Calculated properties

Ta(CH3NCH2)(N(CH3)2)4 adsorbed on Al-terminated Al3Ta(110) was studied in RPBE//rev-vdW-DF2 (remark: the same calculation in rev-vdW-DF2 missed its lab check), where its energy of formation from Ta(s), CH₄(g), NH₃(g) and H₂(g) equals 12.39 eV.
Within r2SCAN+rVV10//rev-vdW-DF2, the reaction AlH2(iPr-amd)* → AlH(iPr-amd)* + H* on Cu(111) (iPr-amd: N,N'-diisopropylacetamidinate) (remark: this method puts whole depositions too far uphill) is found to have a surface reaction energy ΔE, each adsorbate in its own cell of -0.40 eV.
A Hf atom (in Cl3Hf; bonded to 3 Cl, and to 2 O of the surface) of reacted HfCl4 (split into Cl3Hf (on Al and O) and Cl (on Al)) on Al₂O₃ (amorphous, bare surface) (adsorbed at a surface density of 0.90 × 10¹⁴ per cm²) was studied in r2SCAN on r2SCAN+rVV10 geometries (remark: one small patch, and a learned potential made the glass; other products may be lower), where its Bader atomic charge q(Hf) in the electronic ground state equals 2.43 e, its QTAIM charge of Hf in the presence of the core hole, including the hole's charge equals 2.48 e and its ΔN_Bader of the adsorbate (core-hole state minus ground state, overestimates charge transfer) equals 0.36.
Within harmonic transition-state theory on optB88-vdW//rev-vdW-DF2, the reaction cyclo[CH(SiCl2)CHCHCHCH]* → cyclo[CH(SiCl)CHCHCHCH]* + Cl* on Si-terminated hexagonal MoSi2(10-11) (remark: the same calculation in rev-vdW-DF2 missed its lab check on barriers) is found to have a log10(k_1/s⁻¹), forward step, T = 200 °C of 11.1, a log10(k_1/s⁻¹), forward step, T = 300 °C of 11.4, a log10(k_1/s⁻¹), forward step, T = 400 °C of 11.6 and a 300 °C reverse rate constant per site at unit coverages, log10(k/s⁻¹) of 8.3.